First-principles data

Within HSE06 ΔSCF on r2SCAN+rVV10 geometries, an O atom (bonded to C and Si, and to Si of the surface; O-C 1.44 Å, O-Si 1.92 Å, O-surface Si 1.75 Å) of intact adsorbed Si(nPr)(OMe)3 on dehydrated amorphous SiO<sub>2</sub> surface exposing strained silicon atoms and bearing 1.4 free OH groups per square nanometer (adsorbate coverage of 0.69 per nm²) (remark: its lab check passed, but had no case like this; one small patch, and a learned potential made the glass; the surface is metastable, as it has a lower form) is found to have a core-level O 1s binding energy (from the vacuum level of the adsorbate-free surface, calibrated to one measured line) of 539.43 eV and a core-level O 1s binding-energy shift (relative to the substrate's own line) of 1.27 eV. A surface O atom (bonded to 3 Ru, and to Zr of the adsorbate; 0.1 Å above the adsorbate-free surface's top heavy atom) beside intact adsorbed ZrCp(NMe2)3 on (2×2)-O_hcp/Ru(0001) at θ_O = 0.25 (adsorbate coverage of 0.99 per nm²) was studied in RPBE ΔSCF on r2SCAN+rVV10 geometries (remark: its lab check passed, but had no case like this), where its core-level O 1s binding energy (from the Fermi level, calibrated to one measured line) equals 530.64 eV.